First-principles data

We ran ωB97X-D3(BJ) on the gas-phase oxidative addition CuCp + SiH2Cl2 → Cu(SiH2Cl)CpCl and found that its net charge on the Cu atom in reactant 1 by Hirshfeld partitioning is 0.42 e, its length of the silicon–chlorine bond that reacts in the second reactant is 2.04 Å, its Mayer bond index for the Si-Cl bond that reacts in the second reactant is 1.18 and its q_Hirshfeld(Si) in reactant 2 is 0.35 e.